Calculated properties

Ti2AlC (space group P63/mmc), interstitial Au; RPBE on r2SCAN geometries (remark: not checked against measurements); Au defect formation energy (reference: elemental bulk Au): 0.24 eV
a free-standing (101) film of 6 cation layers cut from tetragonal (P42/nmc) ZrO2, indexed on a 3.6 × 3.6 × 5.2 Å cell, with 2 H2O taken up on each face, doped with 2 Al for Zr and 1 O vacancy per 45 Å² cell, dopants in the second cation layer; one-shot HSE06 on r2SCAN+rVV10 orbitals and geometries (remark: the same calculation in r2SCAN+rVV10 missed its lab check; includes a lasting rearrangement of the host; the doped film is only metastable with the dopants in the middle); energy change on moving Al from the slab center to the given site (negative if downhill): -0.346 eV per Al